Compound, System, Theory, Remark, Bader charge of Mo (ground state) [e], "Bader charge of Mo (with the core hole, counting its charge) [e]", Adsorbate's gain of Bader electrons with the core hole (which overstates the charge transfer)
Mo(110) surface with a 1/2 ML (2×1) oxygen overlayer in threefold sites, "Mo atom (in Cl3MoO; bonded to O and 3 Cl, and to 2 O of the surface) of reacted MoOCl4 (split into Cl3MoO (on Mo and O) and Cl (on Mo)), adsorbed at a surface density of 0.89 × 10¹⁴ per cm²", r2SCAN on r2SCAN+rVV10 geometries, other products may be lower, 2.17, 1.82, 1.06